Formula	Space group	Theory	Remark	net spin moment [μB/atom]	measured
Zr3TaC4	C2/m	r²SCAN	-	0.0	-
TlPo2	Pnnm	r²SCAN+rVV10	-	0.0	-
SnS	P21/m	HSE06+D3	-	0.0	-
bismite (Bi2O3)	-	r²SCAN+D4	-	0.0	-
Ag2GeS3	Cc	HSEsol	-	0.0	-
IrB	Pnma	r²SCAN	-	0.0	-
Cu2SiSeS2	Cc	HSE	-	0.0	-
PaOI3	C2/m	r²SCAN+rVV10	-	0.0	-
Ga15TcON15	Cm	HSEsol	-	0.0	-
Ti37S40	P-6m2	r²SCAN	the magnetic order is undecided	0.0	-
Cs12HfSiTe2F16	R-3m	r²SCAN+rVV10	-	0.0	-
Cs2NaVTe4	Fddd	r²SCAN+rVV10	-	0.0	-
Ba2AlTaO6	Fm-3m	HSEsol	-	0.0	-
ZrAgZn	P63/mmc	r²SCAN	-	0.0	-
Rb5CoSe4	Cmc21	r²SCAN+rVV10	-	0.0	-
Ba2Sc2O5	Cmmm	r²SCAN	-	0.0	-
FeGa2	P4/mmm	r²SCAN	-	0.0	-
Na2TiS3	C2/m	r²SCAN+rVV10	-	0.0	-
Rh2O3(II)-type Fe2O3	Pbcn	r²SCAN+U	-	0.0	Fe2O3 (γ, defect spinel, Fd-3m): saturation moment per atom = 0.5 μB
Be2PCl	Pna21	HSE	-	0.0	-
HfTa3PbB4	Imm2	r²SCAN	-	0.0	-
Cu12Sb3AsS16	Amm2	r²SCAN	-	0.0	-
orthorhombic GeS	-	r²SCAN+rVV10	-	0.0	-
La2Bi4O8Te	P4/mmm	r²SCAN+rVV10	-	0.0	-